r2SCAN gives the point defect O_N in In₂V₄CN in P3̄m1, no. 164 (substituted fraction x = 1/4) a density of states within about 0.4 eV of the Fermi energy of 0.776 states/eV per atom.
r2SCAN predicts that the (100) surface of WPtNi2 in I-4m2 (7.3 Å film) has a density of states within about 0.2 eV of the Fermi energy of 0.712 states/eV per atom.
r²SCAN+D3(BJ) gives the (110) face of In₂PdSc in C2/m, no. 12 (11.2 Å thick film) a work function Φ of 3.96 eV.
HSE06 predicts that the point defect Cd_Li in ZnLiRbO₂ in I4̄m2, no. 119 (substituted fraction x = 1/5) has a calculated largest gap near EF of 2.842 eV and a calculated occupied-unoccupied gap of 0.000 eV.
rMGGAC gives CrWB in Pnma, no. 62 a calculated E_gap of 0.00 eV.
r2SCAN predicts that the point defect Pb_Nb in niobium monosulfide (NbS) in P3m1, no. 156 (substituted fraction x = 1/18) has a density of states within about 0.4 eV of the Fermi energy of 0.603 states/eV per atom.
HSE06 predicts that Sn substituting for Ga in LaGa in C2/c (1 in 14) has a density of states within about 0.4 eV of the Fermi energy of 0.701 states/eV per atom.
r2SCAN gives the neutral point defect Va_N (site 2 of 5) in V₂Zr₅C₂N₅ in P1, no. 1 (28-atom simulation cell) (remark: doubtful: the cells may differ in a second way, such as a distortion that only some of them made, so their differences needn't come from the stated change) a density of states within about 0.4 eV of the Fermi energy of 0.376 states/eV per atom.
HSE06 gives ZnIrLa in P6̄2m, no. 189 a density of states within about 0.4 eV of the Fermi energy of 0.386 states/eV per atom.
HSE06 gives PtCo2CuAl4 in I4/mmm (remark: doubtful: it includes the strain energy of another functional's geometry) a formation energy referenced to the Im3̄m phases of PtCu₃Al₄ and PtCo₃Al₄ of -34.35 meV per atom.
r2SCAN gives a neutral La-on-Zn antisite in La5ZnPb3 in P63/mcm (36-atom cell) a density of states within about 0.4 eV of the Fermi energy of 1.085 states/eV per atom.
r2SCAN predicts that CaSb₃ in C2/m, no. 12 has a density of states within about 0.4 eV of the Fermi energy of 0.175 states/eV per atom.
r2SCAN gives a neutral Zr interstitial in SnZr2MoS8 in C2/m (24-atom cell, from the pure elements) a ΔEf of -3.51 eV.
r2SCAN predicts that Fe substituting for Au in Au in Im-3m (1 in 32) has a cell length a of 3.271 Å, a doped-site bond distance d_avg, averaged over the 8 nearest neighbours of 2.751 Å and a per-atom volume change ΔV/V0 of -0.716 %.
PBEsol predicts that the (010) surface of Zr2Ti3RuN6 in C2/m (4.6 Å film) has a work function Φ of 3.40 eV.
r²SCAN+rVV10+SOC predicts that the (11-20) surface of ZnInF6 in R-3 (7.9 Å film) has a density of states within about 0.2 eV of the Fermi energy of 0.722 states/eV per atom.